Task: estimate the DFT-LDA result for RuPdNi2Ge4 (space group Pm).
Answer: mean distance d_avg of the 10 nearest atoms from the Ru site 2.643 Å